Simulation summary

r²SCAN gives HfNi4P2 in P4_2/mnm, no. 136 a net magnetic moment of 0.00 μB/atom.